Computed values

[DFT-PBE] GaAs (P-3m1), neutral Ga vacancy, 36-atom cell: average displacement of first-nearest-neighbor atoms away from the defect site = 0.012 Å, largest host-atom relaxation distance = 0.278 Å
[DFT-PBEsol] Zr₃TiO₈ (I4̄2m), V_O× (4-fold site), 24-atom supercell (remark: doubtful: the result may have an error that comes from the set-up or the analysis): average displacement of first-nearest-neighbor atoms away from the defect site = -0.141 Å
[PBE+D3(BJ)] BiSbSeTe₂ (P1), V_Te× (next to 3 Bi and 3 Sb), 30-atom supercell: average displacement of first-nearest-neighbor atoms away from the defect site = -0.176 Å, largest host-atom relaxation distance = 0.463 Å
[DFT-PBEsol] barium dichloride (BaCl₂) (Pnma), V_Cl× (3-fold site), 24-atom supercell: average displacement of first-nearest-neighbor atoms away from the defect site = 0.028 Å, largest host-atom relaxation distance = 0.051 Å
[PBE+D3(BJ)] Hf2ZrSe6 (P-3m1), neutral Hf-on-Zr antisite, 36-atom cell: average displacement of first-nearest-neighbor atoms away from the defect site = -0.018 Å, largest host-atom relaxation distance = 0.018 Å
[DFT-PBE] CuPt-ordered Ga₂PAs (R3m), V_P×, 28-atom supercell: average displacement of first-nearest-neighbor atoms away from the defect site = -0.168 Å, largest host-atom relaxation distance = 0.644 Å
[DFT-PBE] lithium iodide (LiI) (P6₃mc), V_I×, -1.2% biaxial strain in the (0001) plane, 36-atom supercell: average displacement of first-nearest-neighbor atoms away from the defect site = -0.230 Å, largest host-atom relaxation distance = 0.243 Å
[DFT-PBEsol] Ti3Zn3N (Fd-3m), neutral Zn vacancy (6-fold site), 28-atom cell: average displacement of first-nearest-neighbor atoms away from the defect site = -0.137 Å, largest host-atom relaxation distance = 0.140 Å
[DFT-r2SCAN] Zr₂CSn MAX phase (P6₃/mmc), V_C×, 32-atom supercell: average displacement of first-nearest-neighbor atoms away from the defect site = 0.076 Å, largest host-atom relaxation distance = 0.077 Å
[DFT-PBEsol] Ga₂PSb (P3m1), V_Ga× (next to 3 P and 1 Sb), 36-atom supercell: average displacement of first-nearest-neighbor atoms away from the defect site = -0.188 Å, largest host-atom relaxation distance = 0.520 Å
[rev-vdW-DF2] WMoSSe₃ (P3m1), Mo_W×, 24-atom supercell: average displacement of first-nearest-neighbor atoms away from the defect site = -0.003 Å, largest host-atom relaxation distance = 0.006 Å
[DFT-PBE] In₄Al₃GaSe₁₂ (R3), V_In× (site 3 of 4), 40-atom supercell: average displacement of first-nearest-neighbor atoms away from the defect site = -0.133 Å, largest host-atom relaxation distance = 0.274 Å
[DFT-r2SCAN] Ti₈Si₇Ge (P2/m), V_Si× (site 2 of 5), 32-atom supercell: average displacement of first-nearest-neighbor atoms away from the defect site = -0.025 Å, largest host-atom relaxation distance = 0.157 Å
[DFT-PBEsol] Mn₂ZrTiO₆ (R3), Mn_Ti×, 40-atom supercell: average displacement of first-nearest-neighbor atoms away from the defect site = -0.022 Å, largest host-atom relaxation distance = 0.078 Å
[DFT-r2SCAN] TiHf₂C₂N (I4mm), V_Hf× (next to 5 C and 1 N), 30-atom supercell: average displacement of first-nearest-neighbor atoms away from the defect site = 0.072 Å, largest host-atom relaxation distance = 0.153 Å
[DFT-PBEsol] Ge₅S₂Te₃ (Cm), V_S× (site 1 of 2), 30-atom supercell: average displacement of first-nearest-neighbor atoms away from the defect site = -0.107 Å, largest host-atom relaxation distance = 0.349 Å
[DFT-PBE] Sr2HfZrO6 (P4/mbm), neutral Zr-on-Hf antisite, 40-atom cell: average displacement of first-nearest-neighbor atoms away from the defect site = 0.014 Å, largest host-atom relaxation distance = 0.022 Å
[DFT-PBEsol] LaAlH₆ (R3̄m), V_La×, 64-atom supercell: average displacement of first-nearest-neighbor atoms away from the defect site = 0.052 Å, largest host-atom relaxation distance = 0.137 Å
[DFT-PBEsol] zirconium silicon sulfide (ZrSiS) (Cmme), V_Si×, +1.6% biaxial strain in the (110) plane, 24-atom supercell: average displacement of first-nearest-neighbor atoms away from the defect site = -0.006 Å, largest host-atom relaxation distance = 0.073 Å
[DFT-PBEsol] Ge₅Si₇ (P1), V_Ge× (site 5 of 5), 24-atom supercell: average displacement of first-nearest-neighbor atoms away from the defect site = -0.189 Å, largest host-atom relaxation distance = 0.602 Å
[DFT-PBE] CdZn₃O₄ (P3m1), Zn_Cd×, 32-atom supercell: average displacement of first-nearest-neighbor atoms away from the defect site = -0.170 Å, largest host-atom relaxation distance = 0.230 Å
[DFT-PBEsol] tetragonal rutile tin(IV) oxide, V_O×, 24-atom supercell: average displacement of first-nearest-neighbor atoms away from the defect site = -0.061 Å, largest host-atom relaxation distance = 0.078 Å
[DFT-PBE] SnGeSi₂O₈ (Cmmm), Ge_Si×, 24-atom supercell: average displacement of first-nearest-neighbor atoms away from the defect site = 0.075 Å, largest host-atom relaxation distance = 0.091 Å
[DFT-PBEsol] In₃PSb₂ (Cm), V_P×, 30-atom supercell: average displacement of first-nearest-neighbor atoms away from the defect site = -0.211 Å, largest host-atom relaxation distance = 0.539 Å
[PBE+D3(BJ)] Sb2STe2 (R3m), neutral Sb vacancy (3-fold site), 35-atom cell: average displacement of first-nearest-neighbor atoms away from the defect site = 0.242 Å, largest host-atom relaxation distance = 0.292 Å
[DFT-PBEsol] SrSc₂ZrO₆ (Pmc2₁), V_O× (site 4 of 4), 40-atom supercell: average displacement of first-nearest-neighbor atoms away from the defect site = 0.020 Å, largest host-atom relaxation distance = 0.126 Å
[DFT-r2SCAN] Co₃NiSi₈ (Pm3̄m), V_Co×, 24-atom supercell: average displacement of first-nearest-neighbor atoms away from the defect site = -0.020 Å, largest host-atom relaxation distance = 0.022 Å
[DFT-r2SCAN] thallium arsenic selenide (Tl₃AsSe₃) (R3m), V_As×, 28-atom supercell: average displacement of first-nearest-neighbor atoms away from the defect site = -0.722 Å, largest host-atom relaxation distance = 2.093 Å
[DFT-PBE] Sr₂TiRuO₆ (I4/m), Ti_Sr×, 30-atom supercell: average displacement of first-nearest-neighbor atoms away from the defect site = -0.101 Å, largest host-atom relaxation distance = 1.345 Å
[DFT-PBEsol] InAlP₂ (P3m1), V_Al×, 36-atom supercell: average displacement of first-nearest-neighbor atoms away from the defect site = -0.143 Å, largest host-atom relaxation distance = 0.603 Å
[DFT-PBE] WSiC₂ (P3m1), C_Si× (site 1 of 2), 32-atom supercell: average displacement of first-nearest-neighbor atoms away from the defect site = -0.217 Å, largest host-atom relaxation distance = 0.350 Å
[DFT-PBEsol] CsCl-type cobalt monoaluminide, Co_Al×, 32-atom supercell: average displacement of first-nearest-neighbor atoms away from the defect site = -0.011 Å, largest host-atom relaxation distance = 0.025 Å